DFT results

| formula | space group | method | formation energy [eV per atom] |
|---|---|---|---|
| Nb2RuZr2 | R3m, rhombohedral | PET-OMAD-S (machine-learned potential) | -0.16 |